When Re replacing Ga (Re_Ga) in hexagonal GaN (charge +1, spin 1/2, about Cs symmetry, nucleus: Ga with 4 N at 1.94 to 1.98 Å, 3.28 Å from the atom with the most spin, mean of 2 alike) is calculated with hybrid DFT (HSE06), the ⁶⁹Ga quadrupole coupling constant is 8.56 MHz, the electric field gradient asymmetry parameter is 0.27, the spin-up minus spin-down electron count in the atom's Voronoi cell is 0.006 electrons, the s-projected spin magnetization within the atom's PAW sphere is 0.002 electrons, the PAW-sphere p spin population of the atom is 0.004 electrons and the atomic d spin population ρd (PAW sphere) is 0.001 electrons.

When Ge on Ga's site next to interstitial O in beta-Ga2O3 in C2/m (charge 0, spin 1/2, on the Ga site with 4 O at a mean 1.84 Å, about C1 symmetry, nucleus: Ga with 5 O at 1.86 to 1.99 Å, 1.99 Å from the atom with the most spin) is calculated with hybrid DFT (HSE06) (remark: this charge is never the stable one), the ⁶⁹Ga quadrupole coupling constant is 30.6 MHz, the electric field gradient asymmetry parameter is 0.18, the spin-up minus spin-down electron count in the atom's Voronoi cell is -0.001 electrons, the s-projected spin magnetization within the atom's PAW sphere is -0.003 electrons, the PAW-sphere p spin population of the atom is -0.003 electrons and the atomic d spin population ρd (PAW sphere) is 0.003 electrons.